Calculated properties

| crystal | space group | method | result |
|---|---|---|---|
| Cs5AsSe4F2 | Amm2 | HSE | calculated minimum direct band gap 2.32 eV; calculated E_g (with SOC) 2.30 eV |
| Sc2MgC | P63/mmc | r²SCAN | K_0 68 GPa |
| NpO(SO4) | C2/c | r²SCAN | volume per atom 16.0 Å³ per atom |
| C5H11F4N2P | P-1 | r2SCAN+rVV10 shifted to the HSE06 gap | n(589 nm) at 23° from c 1.52; refractive index for 589 nm light polarised at an angle of 46° to the b-axis 1.59; refractive index at 589 nm in a direction 35° from the a axis 1.71 |
| K3NaPb2O6 | C2/m | r²SCAN | energy separation between the two highest valence bands 0.00 eV |
| Zr3Zn4Al2 | C2/m | r²SCAN | wavelength of the dip in reflectivity 400 nm; R at the reflectance dip 40 % |
| Hf2ZrZnN | Cmcm | r²SCAN | mean Bader effective charge Q_B of Hf 1.23 e; mean Bader effective charge Q_B of Zr 1.19 e; mean Bader effective charge Q_B of Zn -1.64 e; mean Bader effective charge Q_B of N -2.01 e |
| Y5MgAl4 | P4/mmm | r²SCAN | density of states at the Fermi level 0.44 per eV per atom |
| tungsten pentafluoride | C2/c | r2SCAN+U+rVV10 shifted to the HSE06 gap | n_∞ 1.68; high-frequency dielectric constant 2.82; real part of the complex refractive index at 589 nm 1.71; optical birefringence (λ → ∞) 0.106; Δn(589 nm) 0.121; photon energy at which the direct absorption coefficient reaches 1 μm⁻¹ 2.64 eV |
| SrCrIrO6 | P312 | r²SCAN | separation of the two highest valence bands in the VBM spin channel 0.00 eV |
| Rb3Sc3NpS8 | R-3m | r2SCAN+rVV10 | E_f -1.98 eV atom⁻¹ |
| CsKHgO2 | I4mm | r²SCAN | ΔE_hull 41 meV per atom; atomization energy per atom 2.67 eV atom⁻¹; volumetric mass density 5.30 g/cc; ΔH_f (incl. SOC) -1.150 eV atom⁻¹ |